At the r2SCAN meta-GGA level, a (01-12)-oriented surface of La2GdO4 (P-3m1) shows a γ_surf of 0.82 J m⁻².